Computed values

## reaction MoCp2* → Mo(Cp)* + (Cp)* on Mo(111)
r2SCAN+rVV10//rev-vdW-DF2 results
remark: the same calculation in rev-vdW-DF2 missed its lab check
activation barrier from the adsorbed reactant: 0.53 eV

## dissociation of adsorbed BH2OH into adsorbed BHOH and H on Ru(0001)
r2SCAN+rVV10//rev-vdW-DF2 results
remark: the same calculation in rev-vdW-DF2 missed its lab check
activation barrier from the adsorbed reactant: 0.07 eV
energy of the transition state relative to the gas-phase reactant: -2.43 eV

## the reaction CHOH* → CH* + OH* on Rh(211)
RPBE//rev-vdW-DF2 results
activation barrier from the adsorbed reactant: 1.27 eV

## surface reaction SiF(CH3)3_ads → SiF(CH3)2_ads + CH3_ads over Ir(111)
RPBE//rev-vdW-DF2 results
remark: the reactant is unbound in this method, so this means little
activation barrier from the adsorbed reactant: 1.45 eV